First-principles data

Q: What does HSE06 give for the Fe interstitial in 3C-SiC (neutral defect with 2 unpaired electrons) (remark: from a small supercell, whose images affect the defect strongly)?
A: The interatomic distance r between Fe and its 4th–6th closest Si atoms is 2.32 angstrom and the radial spring constant between iron and the 4th to 6th closest silicon atoms is 3.5 eV/Å².